[HSE03] La₂ScAlO₆ [R3̄, No. 148], constrained to the Y₂ScAlO₆ lattice: calculated Eg^dir = 5.966 eV